DFT results

formula & case & method & remark & result \\
\hline
clean m-HfO2(-111) & surface O atom (bonded to 3 Hf, and to Hf of the adsorbate; 0.2 Å below the adsorbate-free surface's top heavy atom) beside the adsorbed product of the step HfCl4 → HfCl3* + Cl*, adsorbed at an areal density of 0.76/nm² & r2SCAN ΔSCF on r2SCAN+rVV10 geometries & its lab check passed, but had no case like this; the product may have lower forms & O 1s binding energy (referenced to the vacuum level of the adsorbate-free surface, calibrated to one measured line) 535.99 eV; XPS chemical shift of O 1s from the substrate component 0.50 eV; O 1s initial-state shift vs. the substrate line 0.46 eV; final-state contribution to the O 1s core-level shift relative to the substrate peak 0.04 eV \\
amorphous Al2O3 surface with an OH density of 7.2 nm⁻² & reaction O-H* + ZnEt2 → O-ZnEt* + C2H6 (ZnEt2 = diethylzinc), A = 1.11 nm², P = 10 Pa & transition-state theory on rev-vdW-DF2//r2SCAN+rVV10 & this method missed its lab check on sticking probabilities; one patch of a glass that a learned potential made; the slab has a lower form & Arrhenius activation energy referenced to the adsorbed state at 250 °C 0.34 eV; log k (base 10, k in s⁻¹) for the surface reaction from the adsorbed state at 250 °C 8.7; lg(k_rev/s⁻¹), T = 250 °C -2.5; log10 of the reactive sticking coefficient at 250 °C -1.3 \\
(2×1)-reconstructed Si(100) carrying one H on every dimer atom & etch step (*Si)2(*SiH)GeH + F2(g) → (*Si)2GeHF + *SiHF (F2 breaking the Ge-Si dimer bond; Ge in place of the reacting Si atom), lateral cell area of 1.18 nm² & HSE06-D3(BJ)//r2SCAN+rVV10 & not checked against measurements & energy of reaction, separated reactants to product -6.84 eV; minimum ΔE_rxn over the sites sampled (separated reactants → product) -6.99 eV \\
pristine Co(0001) & MoCl5 adsorbed on a full inhibitor layer of acetic acid (bound by AcOH → C2H3O2* + ½ H2; 6.8 per nm²), lateral cell area: 1.47 nm² & transition-state theory on rev-vdW-DF2//r2SCAN+rVV10 & not checked against measurements; each molecule is taken to wait as the bound ion; the adsorbed precursor is ionized, so this holds only at about one per cell; with estimated vibrations & Arrhenius activation energy Ea,des for desorption of the intact molecule, T = 400 °C 1.18 eV; lg(k_des/s⁻¹), molecular desorption, T = 250 °C 5.4; lg(k_des/s⁻¹), molecular desorption, T = 400 °C 8.0; lg(k_des/s⁻¹), molecular desorption, T = 550 °C 9.6 \\